Computed values

YCaSe2 (space group R-3m, no. 166) / HSE06 (remark: doubtful: it includes the strain energy of another functional's geometry) / E_form -2.1 eV atom⁻¹
6H-SiC, (10-10) plane strained biaxially by -1% / HSE06 / calculated lowest direct band-gap energy E_dir 4.122 eV; vs measured: unstrained SiC (3C, F-43m): smallest direct gap = 5.8 eV (X5v-X1c critical point transition, assigned with band calculation, reflectivity)
NaBeSb (space group P-6m2) / PBEsol / lowest q = 0 optical phonon frequency ν_opt (minus sign if imaginary) 103.9 cm⁻¹
KRbBr2F2 (space group Cmcm, no. 63) / r²SCAN+D3(BJ)-ATM / total (electronic + ionic) dielectric constant 8
ZnMg3Cd2S6 (space group P1, no. 1) / MACE-MPA-0 (machine-learned potential) / average volume per atom 24 Å³/atom
NaAlTe2 (space group P-3m1) / r2SCAN / calculated lowest direct band-gap energy E_dir 1.567 eV
SnPbMgS3 (space group P3m1, no. 156) / HSE06 / calculated lowest direct band-gap energy E_dir 0.974 eV
CaHgO2 (space group R-3m), +4.5% uniaxial strain along [11-20] / PET-OMAD-S (machine-learned potential) / average volume per atom 17 Å³/atom